Calculated properties

crystal; space group; system; method; bulk modulus [GPa]
tetragonal ZrNbN; P4/nmm; -; PET-OMat-S (machine-learned potential); 196
hexagonal Zr2AlO; P63/mmc; on the lattice of Ti2AlO; PBEsol; 332
tetragonal InAlPSb; P-4m2; on the lattice of InGaPSb; PBEsol; 61
Cd2LuPt; Cmcm; -; PBEsol; 98
BaSrLiRuO6; F-43m; -; HSE06; 98
orthorhombic Fe4Pt3Pd; Pmmm; -; MACE-MPA-0 (machine-learned potential); 196
beta-plutonium(III) oxide; -; -; PBEsol; 153
orthorhombic Ni6Al5Pb; Cmmm; -; PBEsol; 157
Lu2NbVO8; I-4m2; -; MACE-MPA-0 (machine-learned potential); 145
monoclinic NiPd7Al8; Cm; -; PET-OMat-S (machine-learned potential); 119
tetragonal Ti8Ru3Cu5; P4mm; -; PBEsol; 162
rhombohedral Sr2AuP; R3m; -; PBEsol; 34
orthorhombic TaZr2Ru4Ge2Si2; Immm; -; PET-OMAD-S (machine-learned potential); 193
orthorhombic Zn6SSe2Te3; Pmm2; -; PBEsol; 58
Ti2V3Rh; R-3m; on the lattice of Hf2V3Rh; HSE06; 131
trigonal Pb3Cu2Zn2P4; P-3m1; -; PET-OMat-S (machine-learned potential); 66